Task: estimate the MACE-MPA-0 (machine-learned potential) result for SnPbPt₂ (No. 43).
Answer: shear modulus (Hill average) 31.76 GPa, Young's modulus (Hill average) 86.24 GPa, Poisson's ratio (Hill average) 0.358, longitudinal speed of sound in a polycrystal 3.251 km/s, transverse speed of sound in a polycrystal 1.530 km/s and elastic Debye temperature 183.2 K

Task: estimate the HSE12s result for NaLaCa₂Se₄ (No. 65) (at the lattice parameters of Ca₂LaAgSe₄).
Answer: computed band gap 2.73 eV

Task: estimate the DFT-PBEsol result for CdSnAs2 (Ama2).
Answer: volume 28.1 Å³/atom

Task: estimate the DFT-HSE06 result for Mo₄NiNb (No. 65).
Answer: computed band gap 0.00 eV

Q: What does rev-vdW-DF2 give for W₄S₃Se₅ (No. 6) (ε_biax = +0.8% in the (001) plane)?
A: The volume is 19.8 Å³/atom.

Task: estimate the SCAN+rVV10 result for Cu₃Nb₄ (No. 191) (remark: doubtful: the cell isn't fully relaxed).
Answer: volume 14.9 Å³/atom

Q: What does DFT-PBEsol give for Pb₂HgMgAs₄ (No. 82) (ε_biax = +0.5% in the (001) plane)?
A: The volume is 29.5 Å³/atom.

Q: What does MACE-MPA-0 (machine-learned potential) give for Bi₂CN₂O₂ (No. 164)?
A: The volume is 15.9 Å³/atom.

Q: What does DFT-HSE06 give for Mn₆S₄SeTe (No. 8) (+1.5% uniaxial strain parallel to [001]) (remark: not the ground state)?
A: The longest distance from Se to its first shell of neighbours is 2.595 Å and the mean transverse strain is -0.532 %.

Task: estimate the DFT-PBEsol result for Mo₈Nb (No. 139).
Answer: volume 15.5 Å³/atom

Task: estimate the SevenNet-l3i5 (machine-learned potential) result for PbTiAs2O8 (C2/m) (+1.5% biaxial strain in the (010) plane).
Answer: volume 15.1 Å³/atom

Task: estimate the SevenNet-0 (machine-learned potential) result for Mg2SnS4 (I-42m) (+3.6% biaxial strain in the (100) plane).
Answer: energy relative to the unstrained cell 7.587 meV/atom and mean in-plane stress, positive in tension 1.231 GPa